First-principles data

Calculations on silicon substituted for molybdenum at the (114)[1-10] symmetrical tilt grain boundary in C11b-structured MoSi2 (one antisite atom per 0.81 nm²) with PBEsol (remark: not checked against measurements) yield a min E_seg vs. substitutional solute in bulk MoSi2 (E_seg < 0: segregation favored) of -2.50 eV.